Simulation summary

When the reaction Hf(NMe2)4 → HfC8H24N4(H)* (in which the surface's O-H bond parts, with what it took from the surface in brackets; Hf(NMe2)4 = tetrakis(dimethylamido)hafnium) at a full inhibitor layer of benzenethiol (bound by PhSH + OH* → C6H5S* + H2O; 4.2 per nm²) on amorphous HfO₂ surface with an OH density of 6.7 nm⁻² (1.19 nm² periodic slab model) is calculated with HSE06-D3(BJ)//r²SCAN+rVV10 (remark: not checked against measurements; a product has no bond to the surface, and might desorb; one patch of a glass that a learned potential made; other bonds change too), the E(adsorbed products) − E(separated reactants) is -0.11 eV.